DFT results

* CuNi9O10 [#2]: r2SCAN+U G-modulus 95 GPa, elastic modulus 247 GPa
* W15PtC16 [#42]: r2SCAN theoretical bandgap 0.00 eV
* AgSn2As3(13-1) surface [#9]: RPBE surface energy per unit area 0.37 J m⁻²
* NaAcS2 [#141]: r2SCAN+rVV10 heat of formation -2.11 eV atom⁻¹
* ErPdIn [P-62m]: r2SCAN+rVV10 density 10.30 g/cm³, energy above the lowest-energy combination of other phases -31 meV per atom, Fermi-level density of states 0.70 per eV per atom
* KCuZnTe2 [#119]: HSE06 heat of formation -0.69 eV atom⁻¹
* Ba(ClO3)2 [#43]: HSE06 theoretical min. direct gap 7.40 eV, density 3.24 g/cm³, energy above the lowest-energy combination of other phases 178 meV per atom
* LiMgIrAl [F-43m], (331) surface: r2SCAN surface energy per unit area 1.28 J m⁻²
* ZrCuCd [#63]: r2SCAN (remark: the magnetic order is undecided) net magnetic moment μ 0.00 μB/atom
* La2I3Cl3 [P-6], start: HSE06: G₀W₀@HSE06 with spin-orbit coupling theoretical bandgap 4.67 eV
* β-AgVO3 [#8], rhodium substituting for vanadium: the study of a defect (r2SCAN, against HSE06's band edges) energy of formation of the defect with the Fermi energy at the gap centre, in the growth limit that favours it 1.78 eV
* Cu2ZnSiTe4 [I-4], neutral Te vacancy: r2SCAN+rVV10 M_tot(with vacancy) − M_tot(pristine) 0.00 Bohr magnetons
* Zr9O2N4 [#165]: r2SCAN heat of formation -1.84 eV atom⁻¹
* Hf5Ge2Si2 [#64]: r2SCAN atomic volume 18.5 A^3/atom
* Bi14WO24 [#1], niobium substituting for tungsten: the study of a defect (r2SCAN, against HSE06's band edges) energy of formation of the defect with the Fermi energy at the gap centre, in the growth limit that favours it 0.63 eV
* Nb12InSn3 [#47]: PBEsol B_0 174 GPa
* Sr2SiTe2Se2 [P21/m]: r2SCAN G-modulus 16 GPa, elastic modulus 42 GPa
* KBaAsO4 [#62]: r2SCAN+rVV10 density 4.52 g/cm³, energy above the lowest-energy combination of other phases -16 meV per atom, cohesive energy per atom 4.87 eV atom⁻¹
* Ca2PtIrO6 [#12]: r2SCAN density 8.23 g/cm³, energy above the lowest-energy combination of other phases 5 meV per atom, cohesive energy per atom 5.25 eV atom⁻¹
* Mg3ZnTe4(102) surface [#121], slab: large: the study of adsorption in HSE06 (starting from r2SCAN+rVV10's structures) ΔE_ads(CO) at the HSE06 level -0.37 eV
* Li2SrSiO4 [#152]: r2SCAN position of the hole polaron level relative to the valence band edge 2.27 eV, self-trapping energy of the hole polaron 0.84 eV
* Mg4TeSe3 [P-43m]: HSE06 theoretical min. direct gap 3.02 eV, theoretical band-gap energy (incl. SOC) 2.82 eV, density 3.41 g/cm³, energy above the lowest-energy combination of other phases 21 meV per atom
* Sr2SnO4(010) surface [#64]: r2SCAN ionization potential (IP) 4.32 eV
* Ga2Te3 [#9]: r2SCAN+rVV10 density 5.54 g/cm³, energy above the lowest-energy combination of other phases 9 meV per atom, cohesive energy per atom 3.09 eV atom⁻¹; vs experimental value: Ga2Te3 (F-43m): cohesive energy 3.04 eV per atom (heats of formation); Ga2Te3 (α, F-43m): density 5.57 g/cm³ (300 K)